{"compound": "2H-NbS2", "space_group": "P63/mmc", "method": "r²SCAN", "remark": "doubtful: a missing or small moment may come from starting with too little spin, or none", "electronic density of states near the Fermi level (within about 0.4 eV) [states/eV per atom]": 0.694}
{"compound": "GaFe5Ti4", "space_group": "P4/mmm, No. 123", "system": "(101) facet, 5.7 Å film", "method": "r²SCAN+rVV10", "remark": "doubtful", "work function [eV]": 3.8}
{"compound": "Sc5SeS5", "space_group": "C2/m, No. 12", "system": "(100) facet, 5.5 Å film", "method": "v2-sregTM", "electronic density of states near the Fermi level (within about 0.2 eV) [states/eV per atom]": 0.456}
{"compound": "ordered Mg0.4Cd0.6S", "space_group": "Imm2, No. 44", "system": "(100) facet, 8.1 Å film", "method": "r²SCAN+D4", "surface energy per unit area [J m-2]": 0.6}